DFT results

Task: estimate the PBEsol ΔSCF on r²SCAN+rVV10 geometries result for a surface Ti atom (bonded to 5 O, and to N of the adsorbate; 0.7 Å below the adsorbate-free surface's top heavy atom) beside intact adsorbed N2H4 on clean anatase TiO2(101) (coverage 0.86 per nm²) (remark: less sure, as electrons probably drifted into a level that the hole pulls down; less sure for a transition metal in a compound).
Answer: Ti 2p3/2 binding energy shift relative to the substrate peak -0.15 eV

Q: What does RPBE ΔSCF on r²SCAN+rVV10 geometries give for a Ti atom (in C6H18N3Ti; bonded to 3 N and H, and to 2 Si of the surface) of reacted TiCp(NMe2)3 (split into C6H18N3Ti (on Si and Ti) and C5H5 (on Ti)) on bare C54-TiSi2(001) (coverage 0.64 per nm²) (remark: its lab check passed, but had no case like this; the thin slab distorts; the surface is metastable, as it has a lower form; other products may be lower; less sure for a transition metal in a compound)?
A: The Ti 2p3/2 binding energy shift relative to the substrate peak is 1.06 eV.